Computed values

Crystal, Case, Method, Remark, Result
"OH⁻-mediated aqueous cleavage, with N(CH3)4⁺, of the Si-Si bond of Si(OH)2-Si on a cage edge, in a ten-atom silicon cluster model capped with H mimicking a (100) face", "associative mechanism, 3 additional explicit waters, preformed etchant complex at 1 mol/L", ωB97M-V/C-PCM//B3LYP-D4, "this method missed its lab check; in ωB97M-V/SMD it lies below a neighboring minimum, so is no barrier from that side", ΔG(separated reactants → TS2) for Si–Si bond cleavage at 25 °C -9.9 kJ mol⁻¹
aqueous cleavage of the Si-O bond of Si(OH)3-OC(O)CH3 (a cluster model of deposited SiO2) by water (helped by H3PO4), "3 additional explicit H₂O, etchant at 1 mol L⁻¹, associative reaction path", r2SCAN-D4/SMD//B3LYP-D4, "this method missed its lab check; in ωB97M-V/SMD it lies below a neighboring minimum, so is no barrier from that side", "G_rel of the 2nd TS (H transfer, 25 °C, reference: reactants at infinite separation) 19.4 kJ mol⁻¹"